{"compound": "wolframite-type MgMoO4", "space_group": "P2/c", "system": "-2.4% biaxial strain in the (001) plane", "method": "PET-OMat-S (machine-learned potential)", "strain energy [meV per atom]": 9.582, "average in-plane stress (tensile positive) [GPa]": -6.000}
{"compound": "SnPb3STeSe2", "space_group": "Pmm2", "system": "under uniaxial strain of +2% in the [100] direction", "method": "DFT (PBEsol)", "strain energy [meV per atom]": 1.718, "uniaxial stress σ (positive in tension) [GPa]": 0.942}
{"compound": "YAlN2", "space_group": "P3m1", "system": "under uniaxial strain of +1.5% in the [1-100] direction", "method": "DFT (r2SCAN)", "strain energy [meV per atom]": 1.280, "uniaxial stress σ (positive in tension) [GPa]": 1.967}
{"compound": "wurtzite GaAs", "space_group": "P6_3mc", "system": "strained +4.5% in shear between [0001] and [11-20]", "method": "GFN1-xTB (tight binding)", "strain energy [meV per atom]": 3.508, "shear stress [GPa]": 1.075}